DFT-r2SCAN run on GaN(0001) covered by PdCu3 finished: interfacial energy = 1.47 J m-2
r²SCAN+rVV10 run on CoSi(111) (P2_13)/Rb2PbCl6(111) (Fm-3m) finished: shortest distance across the interface = 2.21 Å, interface dipole potential = -0.81 eV
r²SCAN+rVV10 run on WO3(001) (P4/nmm)/C(100) (Fd-3m) finished: shortest distance across the interface = 1.26 Å
r²SCAN+rVV10 run on YF3(101) (Pnma)/NiSi2(111) (Fm-3m) (remark: an idealized interface; this method failed its lab check) finished: ion-clamped inverse interfacial capacitance Ci⁻¹ = 5.3 m²/F, additional equivalent oxide thickness (EOT) with clamped ions = 1.8 Å
r²SCAN+rVV10 run on ZrGe2(010) (Cmcm)/ZnSe(110) (F-43m) finished: shortest distance across the interface = 2.69 Å, interface dipole potential = -1.06 eV
r²SCAN with HSE06 band edges run on Pd on AlAs(110) (remark: this method failed a lab check: a barrier's change between two contacts on one III–V crystal; this method failed a lab check: a barrier's change between two nitrides or other such compounds on Si or Ge) finished: barrier height ΦBn = 1.04 eV, barrier height ΦBp = 0.96 eV; vs lab value: Pd on AlAs: Schottky barrier for electrons 1 eV (300 K, n-type, highest reported value)
r²SCAN with HSE06 band edges run on Ba3Sc electrode on amorphous HfO2 (remark: a learned potential made the glass; doubtful) finished: barrier height ΦBp = 4.611 eV
DFT-r2SCAN run on O interstitial at the ZrSi2/Si interface with ZrSi2(010) ∥ Si(001), sheet concentration of 1.69×10¹⁴ atoms/cm² (remark: an idealized interface; this method failed its lab check) finished: electron injection barrier at the contact = 0.19 eV, p-type SBH = 0.59 eV